Calculated properties

Formula & Symmetry & Theory & Elastic constant C46 [GPa] \\
\hline
Hg5Re2O10 & P21/c & r²SCAN+rVV10 & 9.9 \\